Calculated properties

formula & symmetry & system & method & result \\
\hline
alpha-SnO & P4/nmm & copper-for-tin substitution, 1-in-16 doping, with -0.75% equibiaxial strain parallel to (001) & PBE+D3(BJ) & substitution energy 2.2 eV \\
Cd$_{3}$PbSn$_{2}$S$_{6}$ & Pm & - & PET-MAD-S 1.6 (machine-learned potential) & ΔE$_{f}$ -0.6 eV atom⁻¹ \\